Simulation summary

HSE06 run on HfO2 (space group Pca21), Sc on Hf's site, charge +1, spin 1, about C1 symmetry, nucleus: O with 1 Sc at 2.15 Å and 2 Hf at 2.23 to 2.25 Å, with the most spin, mean of 2 alike (remark: a lower, rearranged state exists; the electron may be partly the host's own) finished: isotropic hyperfine interaction with the oxygen-17 nucleus = -23.8 MHz, axial component of the ¹⁷O hyperfine tensor, (A∥ − A_iso)/2 = -60.7 MHz, CQ(¹⁷O) = -13.8 MHz, EFG asymmetry (Vxx − Vyy)/Vzz = 0.06, atomic spin population (Voronoi partitioning) = 0.813 electrons, s-orbital spin population in the atom's PAW sphere = 0.012 electrons